Computed values

ZnV2O6 in No. 38 by MACE-MPA-0+D3(BJ) (machine-learned potential) -> minimum optical phonon frequency ω_min at the Γ point (imaginary modes negative) 58.61 cm^-1
monoclinic InNbO4 by LAK (remark: doubtful) -> m_h* (harmonic average over directions) 2.068 m_0